Calculated properties

Formula; Space group; Theory; Result
monoclinic Cs₂TiSe₄; C2/m, No. 12; r2SCAN+rVV10; formation energy -1.27 eV per atom
cubic Zr₃Ni₃Sb₄; I4̄3d, No. 220; strained cells' levels (r2SCAN, without spin-orbit coupling); electrons' deformation potential 0.7 eV